Calculations on the (110) surface of Y2Ni3 in Cmce (4.4 Å film) with HSE06 (remark: doubtful: it includes the strain energy of another functional's geometry) yield a surface energy per unit area of 1.47 J/m².

With r2SCAN, we obtain for Sc substituting for La in Rb2LaOsO6 in Fm-3m (1 in 4) a ΔE_sub of 1.04 eV.

Calculations on the (100) surface plane of monoclinic KAlTi2O6 in C2/c (8.4 Å film) with r2SCAN yield a calculated energy gap of 1.14 eV.

Calculations on substitutional Y on the Ra site in rock-salt RaO (1 in 16) with r2SCAN (remark: doubtful) yield a ΔE_sub of -0.96 eV.